First-principles data

Calculations on Ga3 Ge1 Ni4 Y2 in P-4m2, no. 115 with r2SCAN yield a dNN(Ni–Ga) of 2.35 Å, a dNN(Ni–Ge) of 2.38 Å and a dNN(Y–Ni) of 3.10 Å.
Calculations on ordered Zr0.75Ti0.25Zn2 in R3m, no. 160 with r2SCAN yield a Zn–Zn nearest-neighbor distance of 2.57 Å, a dNN(Zr–Zn) of 2.97 Å and a dNN(Ti–Zn) of 3.01 Å.
With r2SCAN, we obtain for scheelite-type NaLaMo2O8 in I-4, no. 82 a dNN(Mo–O) of 1.77 Å, a dNN(La–O) of 2.49 Å and a dNN(Na–O) of 2.52 Å.
Calculations on Ba1 Mg1 in Imma, no. 74 with r2SCAN yield a Mg–Mg nearest-neighbor distance of 3.06 Å and a dNN(Ba–Mg) of 3.85 Å.
With r2SCAN+rVV10, we obtain for GeSeS in P21/c a dNN(Ge–S) of 2.22 Å and a dNN(Ge–Se) of 2.37 Å.
Calculations on RbCuIrBr6 in C2 with r2SCAN+rVV10 yield a dNN(Cu–Br) of 2.44 Å, a dNN(Ir–Br) of 2.47 Å and a dNN(Rb–Br) of 3.36 Å.
Calculations on Au3 Pd1 Zr2 in P4mm, no. 99 with r2SCAN yield a dNN(Zr–Au) of 2.83 Å, a dNN(Pd–Au) of 2.86 Å and a dNN(Zr–Pd) of 2.87 Å.
With r2SCAN, we obtain for I1 Mn1 O6 Tl1 in P312, no. 149 a dNN(I–O) of 1.89 Å, a dNN(Mn–O) of 1.90 Å and a dNN(Tl–O) of 2.84 Å.
Calculations on B4 Ir4 Nd1 in P4_2/n, no. 86 with r2SCAN yield a B–B nearest-neighbor distance of 1.86 Å, a dNN(Ir–B) of 2.09 Å and a dNN(Nd–B) of 2.91 Å.
Calculations on FeIr3 in P4/mmm with r2SCAN yield a dNN(Fe–Ir) of 2.63 Å and an Ir–Ir nearest-neighbor distance of 2.72 Å.
With r2SCAN, we obtain for As2 La2 O2 Os1 Rh1 in P-4m2, no. 115 a dNN(La–O) of 2.38 Å, a dNN(Os–As) of 2.44 Å and a dNN(Rh–As) of 2.44 Å.
Calculations on Cd1 I1 O4 Re1 in C2/m, no. 12 with r2SCAN yield a dNN(Re–O) of 1.72 Å, a dNN(Cd–O) of 2.35 Å and a dNN(Cd–I) of 2.84 Å.
With r2SCAN, we obtain for CuAgAu in P21/m a Cu–Cu nearest-neighbor distance of 2.45 Å, a dNN(Cu–Ag) of 2.63 Å and a dNN(Cu–Au) of 2.71 Å.
With r2SCAN, we obtain for Li2 S4 Sc1 Ti1 in P2/m, no. 10 a dNN(Ti–S) of 2.51 Å, a dNN(Sc–S) of 2.56 Å and a dNN(Li–S) of 2.59 Å.
Calculations on Er3 Pd8 Sb4 in Fm-3m, no. 225 with r2SCAN yield a dNN(Pd–Sb) of 2.68 Å and a dNN(Er–Sb) of 2.97 Å.
With r2SCAN+rVV10, we obtain for I2 S1 Yb2 in R-3m, no. 166 a dNN(Yb–S) of 2.83 Å and a dNN(Yb–I) of 3.06 Å.
Calculations on Au1 La2 Sn1 in P2_1/m, no. 11 with r2SCAN yield a dNN(Au–Sn) of 3.04 Å and a dNN(La–Au) of 3.17 Å.
Calculations on Sr3AuAl3Ge2 in P-62m with r2SCAN yield a dNN(Au–Al) of 2.83 Å, a dNN(Al–Ge) of 2.88 Å and a dNN(Sr–Au) of 3.11 Å.
Calculations on CePuH4 in P4/mmm with r2SCAN yield a dNN(Pu–H) of 2.33 Å and a dNN(Ce–H) of 2.38 Å.
With r2SCAN, we obtain for triiron tetraselenide (Fe3Se4) in P-1, no. 2 a dNN(Fe–Se) of 2.37 Å.
With r2SCAN, we obtain for Mn2 Pu1 in R-3m, no. 166 a Mn–Mn nearest-neighbor distance of 2.59 Å and a Pu–Pu nearest-neighbor distance of 2.98 Å.
With r2SCAN, we obtain for Fe2 Ti3 Zn1 in P4/mmm, no. 123 a dNN(Ti–Fe) of 2.55 Å and a dNN(Ti–Zn) of 2.72 Å.
With r2SCAN, we obtain for Au1 Ba1 in Cmcm, no. 63 an Au–Au nearest-neighbor distance of 3.15 Å and a dNN(Ba–Au) of 3.41 Å.
Calculations on Bi2 Cl7 Fr1 in Cmmm, no. 65 with r2SCAN+rVV10 yield a dNN(Bi–Cl) of 2.71 Å and a dNN(Fr–Cl) of 3.69 Å.
With r2SCAN, we obtain for Ag1 F11 Nb2 in Ibam, no. 72 a dNN(Nb–F) of 1.89 Å and a dNN(Ag–F) of 2.43 Å.
With r2SCAN, we obtain for Ir3 La2 Pd1 Sb4 in P-4m2, no. 115 a dNN(Ir–Sb) of 2.60 Å, a dNN(Pd–Sb) of 2.68 Å and a dNN(La–Ir) of 3.45 Å.
With r2SCAN, we obtain for Hf2 Nb1 Ni1 in P4/mmm, no. 123 a dNN(Hf–Ni) of 2.76 Å and a dNN(Hf–Nb) of 2.98 Å.
Calculations on Cd3 O4 Yb1 in Cmmm, no. 65 with r2SCAN yield a dNN(Yb–O) of 2.34 Å and a dNN(Cd–O) of 2.37 Å.
Calculations on CsNiPO4·6H2O in F-43m, no. 216 with r2SCAN+U yield a dNN(H–O) of 0.99 Å, a dNN(P–O) of 1.55 Å, a dNN(Ni–O) of 2.05 Å and a dNN(Cs–O) of 3.56 Å.
Calculations on Cs4Ge(P2S6)2 in C2/c with r2SCAN+rVV10 yield a dNN(P–S) of 1.96 Å, a dNN(Ge–S) of 2.22 Å and a dNN(Cs–S) of 3.40 Å.
With r2SCAN, we obtain for Gd1 Ir3 Ni2 in P6/mmm, no. 191 a dNN(Ni–Ir) of 2.51 Å and a dNN(Gd–Ni) of 3.00 Å.
Calculations on K3 Sc1 Se6 Y2 in C2/m, no. 12 with r2SCAN+rVV10 yield a dNN(Sc–Se) of 2.76 Å, a dNN(Y–Se) of 2.87 Å and a dNN(K–Se) of 3.23 Å.